Computed values

Al3N2P [No. 44]; TASK; hole mass (harmonic mean over directions) 0.308 m_e
silver manganese aluminum telluride (AgMnAlTe3) [No. 8]; r2SCAN+rVV10 (remark: not the ground state; doubtful); hole mass (harmonic mean over directions) 0.283 m_e
mercury cadmium zinc telluride (Hg2CdZnTe4) [No. 82]; mTASK; hole mass (harmonic mean over directions) 0.149 m_e
aluminum niobate (AlNbO4) [No. 216]; vdW-DF3-opt1 (remark: doubtful); hole mass (harmonic mean over directions) 2.233 m_e
CsRbTl2Hg2S4 [No. 3]; r2SCAN+rVV10 (remark: doubtful: it relaxed to a cell whose proportions differ from the given one's by over 8%); hole mass (harmonic mean over directions) 1.049 m_e
GaAl2B2As5 [No. 160]; DFT (r2SCAN); hole mass (harmonic mean over directions) 0.196 m_e
Ga5Al2P4As3 [No. 160]; DFT (r2SCAN); hole mass (harmonic mean over directions) 0.235 m_e
magnesium yttrium hafnium oxide (MgY2HfO6) [No. 148]; r2SCAN+D3(BJ)-ATM; hole mass (harmonic mean over directions) 1.256 m_e
strontium arsenide (Sr3As2) [No. 164]; DFT (LDA); hole mass (harmonic mean over directions) 0.241 m_e
Al2BiSbO8 [No. 71]; DFT (r2SCAN); hole mass (harmonic mean over directions) 1.320 m_e; highest zone-centre vibration of the computed cell 771.8 cm⁻¹; energy of mixing from AlBiO4 and AlSbO4 in the Cmmm structure 6.636 meV/atom
tetragonal lanthanum fluoride selenide; DFT (r2SCAN); hole mass (harmonic mean over directions) 0.501 m_e
Ga5NAs4 [No. 82]; DFT (PBEsol); hole mass (harmonic mean over directions) 0.074 m_e; shear modulus (Hill average) 49.09 GPa; Young's modulus (Hill average) 123.0 GPa; elastic constant C11 138.6 GPa; elastic constant C12 49.09 GPa
BaTeF6 [No. 225]; DFT (r2SCAN); hole mass (harmonic mean over directions) 1.058 m_e
magnesium zinc indium oxide (MgZnIn4O8) [No. 160]; r2SCAN+D3(BJ)-ATM (remark: doubtful); hole mass (harmonic mean over directions) 1.527 m_e
rubidium lithium oxide (RbLi5O6) [No. 44]; DFT (PBEsol); hole mass (harmonic mean over directions) 2.875 m_e; highest zone-centre vibration of the computed cell 954.0 cm⁻¹
Ca3AsF3 [No. 11]; DFT (PBEsol) (remark: doubtful); hole mass (harmonic mean over directions) 0.802 m_e
KRbPdH2 [Cmcm]; r2SCAN+D3(BJ); hole mass (harmonic mean over directions) 1.518 m_e; highest zone-centre vibration of the computed cell 1694 cm⁻¹
Ag2HgCl2Br2 [No. 5]; mTASK; hole mass (harmonic mean over directions) 1.888 m_e
BaCa8AsP5 [No. 1]; DFT (r2SCAN); hole mass (harmonic mean over directions) 0.741 m_e; shear modulus (Hill average) 22.38 GPa; Young's modulus (Hill average) 57.10 GPa; highest zone-centre vibration of the computed cell 284.9 cm⁻¹; energy of mixing from BaCa8As6 and BaCa8P6 in the R-3 structure 0.984 meV/atom; Poisson's ratio (Hill average) 0.276
calcium magnesium telluride (Ca3MgTe4) [No. 215]; DFT (PBEsol) (remark: doubtful); hole mass (harmonic mean over directions) 5.470 m_e
rubidium silver gallium fluoride (RbAgGaF5) [No. 47]; DFT (r2SCAN) (remark: doubtful); hole mass (harmonic mean over directions) 6.906 m_e
Sr4GeSn [No. 166]; DFT (LDA) (remark: doubtful: the gap is so narrow that the bands may be inverted); hole mass (harmonic mean over directions) 0.449 m_e
aluminum tin selenide (Al2SnSe) [No. 122]; DFT (LDA) (remark: doubtful); hole mass (harmonic mean over directions) 0.473 m_e
CsCaCO3F [No. 187]; EV93 (remark: doubtful); hole mass (harmonic mean over directions) 1.813 m_e